Formula; Symmetry; Functional; Remark; Result
tetragonal Mn5FeCo2Ni4; P4/mmm; r2SCAN; -; "maximum atomic magnetic moment μ_max 3.69 μB; saturation magnetisation μ_0M_s 2.25 T; abs((N_↑ − N_↓)/(N_↑ + N_↓)) at EF 35 %; lowest energy among non-FM spin configurations, referenced to FM 72 meV per magnetic atom"
BN (0001) (P63/mmc)/BaTiSi3O9 (0001) (P-6c2) heterointerface; -; r2SCAN+rVV10 with HSE06 band edges; -; "VBM of the film relative to the substrate 1.76 eV; CBM of the film relative to the substrate 2.21 eV"
tetragonal Hf5Ir2Sb; I4/mcm; r2SCAN; -; "D_calc 14.17 g cm⁻³; atomization energy per atom 6.77 eV atom⁻¹; density of states at the Fermi level 0.885 per eV per atom"
LiF (100) (Fm-3m) covered by ZrN (100) (Fm-3m); -; r2SCAN+rVV10; -; "shortest distance across the interface 2.25 Å; dipole-induced potential shift at the interface 0.555 eV"
Fm-3m Al(100) on Pm-3m BaSnO3(100), fit 2; -; r2SCAN+rVV10; this method failed a lab check: work of separation; work per unit area to separate the interface into two free surfaces 2.21 J/m^2
monoclinic Ta2N3Cl; C2/m; r2SCAN; -; mass of Cu taken up in step 1 relative to initial sample mass 14.5 %
HfO2 (100) (Pca21) covered by MgTe2 (100) (Pa-3); -; r2SCAN+rVV10; -; "work per unit area to separate the interface into two free surfaces 0.777 J/m^2; shortest distance across the interface 2.04 Å; dipole-induced potential shift at the interface 0.337 eV"
2D heterostructure SiH/HfNBr; -; r2SCAN+rVV10 with HSE06 band edges; -; CBM of the top layer relative to the bottom layer 1.38 eV
film of Mo (110) (Im-3m) on AlPO4 (0001) (P3121); -; r2SCAN+rVV10 with HSE06 band edges; this method failed a lab check: a barrier's change between two metals on one substrate; "φBn 2.98 eV; φBp 4.87 eV"
AlNbO4 (001) (C2/m) covered by Bi2Te2S (0001) (R-3m); -; r2SCAN+rVV10; -; "work per unit area to separate the interface into two free surfaces 0.283 J/m^2; shortest distance across the interface 3.38 Å; dipole-induced potential shift at the interface -0.0230 eV"
P63/mmc Be(10-10) on F-43m ZnS(110); -; r2SCAN+rVV10 with HSE06 band edges; this method failed a lab check: a barrier's change between two metals on one substrate; "φBn 1.31 eV; φBp 2.10 eV"
cubic LuAl; Pm-3m; r2SCAN; -; net spin moment 0.00 μB/atom
Mg6Zn2TeSe2S5; P-4m2; r2SCAN; -; bulk modulus B 58 GPa
SrZrO3 (001) (Pnma)/CuInSe2 (110) (I-42d) heterointerface; -; r2SCAN+rVV10 with HSE06 band edges; -; "VBM of the film relative to the substrate -2.55 eV; CBM of the film relative to the substrate 2.01 eV"
P6322 Ni3N(0001) on Fm-3m Na2Te(111); -; r2SCAN+rVV10; -; "shortest distance across the interface 2.62 Å; dipole-induced potential shift at the interface 3.71 eV"
BaNiO3 (10-10) (P63/mmc) covered by BaBr2 (001) (Pnma), lattice match 2; -; r2SCAN+rVV10; -; "work per unit area to separate the interface into two free surfaces 0.493 J/m^2; shortest distance across the interface 2.62 Å; dipole-induced potential shift at the interface 2.12 eV"